DFT results

formula	system	functional	remark	result
H2O adsorbed at the bare (110) facet of GaSb	undissociated, 0.63 molecules/nm²	r2SCAN+rVV10	-	total Bader charge summed over the adsorbate atoms, net of nuclear charge -0.01 e; adsorption-induced vacuum level shift -0.09 eV
EtI adsorbed on 4H-SiC(0001), with one OH on each top Si atom	undissociated, 1.02 molecules/nm²	r2SCAN+rVV10	an idealized termination	total Bader charge summed over the adsorbate atoms, net of nuclear charge 0.02 e; adsorption-induced vacuum level shift 0.08 eV
SiMe3(NEt2) adsorbed on hydroxylated monoclinic ZrO2(-111), with 4.5 bridging OH per nm²	coverage 0.75 per nm², intact	r2SCAN+rVV10	-	total Bader charge summed over the adsorbate atoms, net of nuclear charge 0.05 e; adsorption-induced vacuum level shift -0.54 eV
thiophene adsorbed on Si(100)-(2×1), with one OH and one H on each dimer, and every OH on the same side of the row	undissociated, 0.85 molecules/nm²	r2SCAN+rVV10	-	total Bader charge summed over the adsorbate atoms, net of nuclear charge 0.03 e; adsorption-induced vacuum level shift -0.22 eV
Hf(cyclo[CCHCHCHCH])Cl3 adsorbed on Hf/N-terminated HfN(100)	-	rev-vdW-DF2	-	q_Bader(ads) -1.40 e; adsorption-induced work function change at a coverage of one adsorbate per 1.03 nm² 0.89 eV; largest harmonic frequency of the adsorbed species 3096 cm-1
tBuNH2 adsorbed on bare NiSi(010), in the setting Pnma, whose b is the shortest axis	undissociated, 0.89 molecules/nm²	r2SCAN+rVV10	the thin slab distorts; the surface is metastable, as it has a lower form	total Bader charge summed over the adsorbate atoms, net of nuclear charge -0.06 e; adsorption-induced work function change -1.19 eV
InMe3 adsorbed on Ru(0001), with a full layer of H in fcc hollows	undissociated, 0.99 molecules/nm²	r2SCAN+rVV10	-	total Bader charge summed over the adsorbate atoms, net of nuclear charge 0.01 e; adsorption-induced work function change -0.01 eV
N2 adsorbed on dried amorphous SiO2, with strained, exposed Si and 1.4 free OH per nm²	coverage 0.69 per nm², intact	r2SCAN+rVV10	one small patch, and a learned potential made the glass; the surface is metastable, as it has a lower form	total Bader charge summed over the adsorbate atoms, net of nuclear charge 0.00 e; adsorption-induced vacuum level shift 0.01 eV
adsorbed MoF6 on bare Mo(110)	undissociated, 0.89 molecules/nm²	r2SCAN+rVV10	at best metastable, as a reacted form is lower in r2SCAN+rVV10	total Bader charge summed over the adsorbate atoms, net of nuclear charge -1.55 e; adsorption-induced work function change 0.74 eV; adsorbate spin magnetic moment from Hirshfeld partitioning (absolute value) 1.84 μ_B
atomic Br adsorbed on Si0.5Ge0.5(100)-(2×1), with one H on each dimer atom	coverage 0.82 per nm²	r2SCAN+rVV10	one random arrangement of the alloy; a bond of the surface opens	total Bader charge summed over the adsorbate atoms, net of nuclear charge -0.71 e; adsorption-induced vacuum level shift 0.16 eV; adsorbate spin magnetic moment from Hirshfeld partitioning (absolute value) 0.01 μ_B
C2H6/β-Ga2O3(010) (clean surface)	undissociated, 0.73 molecules/nm²	r2SCAN+rVV10	the surface is metastable, as it has a lower form	total Bader charge summed over the adsorbate atoms, net of nuclear charge 0.06 e; adsorption-induced vacuum level shift -0.52 eV
XeF2 adsorbed on bare anatase TiO2(101)	coverage 0.86 per nm², intact	r2SCAN+rVV10	at best metastable, as a reacted form is lower in r2SCAN+rVV10	total Bader charge summed over the adsorbate atoms, net of nuclear charge 0.03 e; adsorption-induced vacuum level shift -0.44 eV